Calculated properties

Formula & Case & Theory & pre-kick average length of its Ru-Ru surface bonds [Å] & Bader charge on the kicked Ru atom before the kick [e] & Mean partial charge from Bader analysis on the ruthenium attached to it before momentum transfer [e] \\
\hline
pristine ruthenium (10-10) surface & recoil ejection of Ru from the surface, outward normal recoil of Ru (10 Ru-Ru surface bonds, depth 0.68 Å below the top atom), cell area 0.92 nm², 0 K & r²SCAN & 2.64 & -0.02 & -0.01 \\